Crystal & System & Theory & Remark & Bader charge on Ge at the site of attack [e] & Leaving Se Bader charge [e] & net Bader charge on the reacting molecule's S [e] & net Bader charge on the transferring H [e] \\
\hline
a-GeSe$_2$ & reaction Ge-Se + H2S → Ge-SH + H-Se of one molecule with one Ge-Se bond, product of attack on Ge with 4 Se ligands, at one bond of length 2.4 Å selected for a low TS, leaving Se attached to 2 Ge at 81° relative to the bond & r2SCAN+rVV10 & a learned potential made the glass & 1.08 & -0.30 & -0.38 & 0.02 \\